Crystal  Space group  System  Method  Result
SrB2C2  I4/mcm, no. 140  -  SG4  shear modulus (VRH average) 97.06 GPa; Hill-averaged Young's modulus 234.9 GPa; C11 385.7 GPa; C12 197.7 GPa; C13 26.27 GPa; C33 152.9 GPa
NaSnAs (sodium tin arsenide)  P3m1, no. 156  -  DFT (r2SCAN)  E_form -0.41 eV/atom
CoAs2  P21/c  +0.5% uniaxial strain along [010]  DFT (r2SCAN)  maximum first-shell Co–neighbour separation r_max 2.399 Å; average strain perpendicular to the loading direction -0.062 %
SrAg2S2 (strontium silver sulfide)  P-3m1, no. 164  -  TASK  average electron effective mass 0.25 mₑ